According to r2SCAN, IrCs₃O₂ (P4₂/mnm) has a volume of 29 A^3/atom.
According to PBE, Y4Sc3As3 (P63mc) has a volume of 24 A^3/atom.
According to r2SCAN, MoVB₄ (R-3m) has a volume of 8 A^3/atom.
At the r2SCAN+rVV10 level, Hf₂IBr₃ (Pmn2₁) shows a volume of 27 A^3/atom.